First-principles data

formula	symmetry	functional	remark	energy relative to the composition-weighted average of Ti$_{5}$C$_{3}$Si$_{2}$ and Ti$_{5}$B$_{3}$Si$_{2}$ in their R-3m forms [meV per atom]
Ti$_{10}$BC$_{5}$Si$_{4}$	P2/m	HSE06	doubtful: it includes the strain energy of another functional's geometry	-9.654